crystal & space group & case & method & remark & result \\
\hline
zinc-blende boron phosphide & - & $\mathrm{F_{i}}$, charge state +1, free-carrier scattering neglected, defect concentration 1 × 10²⁰ cm⁻³, T = 300 K, RTA & r²SCAN + T-matrix and Boltzmann transport & this method missed its lab check on dopants that give free carriers; rough, as an atom is too loosely held to be harmonic; its structure depends on the supercell's size & phonon frequency (below which 50% of the heat is carried) 4.0 THz; phonon mean free path (below which 50% of the heat is carried) 670 nm \\
amorphous HfO2 with 6.7 OH per nm² & - & F atom (bonded to W; accepting an H bond from O; one of 4 alike) of intact adsorbed WF6, coverage 0.84 per nm² & r²SCAN+rVV10 & one small patch, and a learned potential made the glass; partly dissociated, with a bond stretched by over 18%; a bond of the surface opens & bond length F-W 1.94 Å; hydrogen-bond length from H to its acceptor (accepted from O) 1.63 Å; height above the adsorbate-free surface's top heavy atom 0.4 Å \\
an O vacancy in amorphous InGaZnO4 of low density (4.75 g/cm³) & - & 168-atom sample no. 5 & HSE06 & a learned potential made the glass; not checked against measurements; the RPA puts such levels lower in energy & transition level below conduction band (+2/0, between each charge's most stable site) 0.20 eV \\
LaCuPb & P6$_{3}$/mmc & cell and coordinates from the r²SCAN meta-GGA & PBEsol + Boltzmann transport with a constant mean free path & not checked against measurements & transverse orbital magnetoresistance Δρ/ρ (averaged over three axes, with field times mean free path at 100 T nm) 3.0 %; transverse orbital magnetoresistance Δρ/ρ (averaged over three axes, with field times mean free path at 1000 T nm) 87 %; longitudinal orbital magnetoresistance Δρ/ρ (averaged over three axes, with field times mean free path at 100 T nm) 0.66 %; longitudinal orbital magnetoresistance Δρ/ρ (averaged over three axes, with field times mean free path at 1000 T nm) 12 % \\